DFT results

crystal & case & theory & remark & net p-electron spin within the atom's projector augmented-wave sphere [electrons] \\
\hline
ferroelectric orthorhombic HfO$_2$ & complex of zirconium at the hafnium position and zirconium at the hafnium position (Zr$_{Hf}$–Zr$_{Hf}$), charge -1, spin 1/2, about C1 symmetry, nucleus: O with 2 Hf at 2.11 to 2.12 Å and 2 Zr at 2.20 to 2.26 Å, 2.2 Å from the atom with the most spin & hybrid DFT (HSE06) & the electron may be partly the host's own & 0.019 \\